Computed values

WTi3S4Se4 (R3m)
functional: SevenNet-l3i5 (machine-learned potential)
formation energy: -1.00 eV per atom

rhombohedral ordered Mg0.25Zn0.75S (R3m)
functional: DFT-r2SCAN
formation energy: -1.14 eV per atom

monoclinic NiAgIr3 intermetallic (Cm)
functional: DFT-PBEsol
volume: 13.9 Å³ per atom

rhombohedral Sc2Rh4ZnAl intermetallic (R-3m)
functional: DFT-r2SCAN
bulk modulus: 173 GPa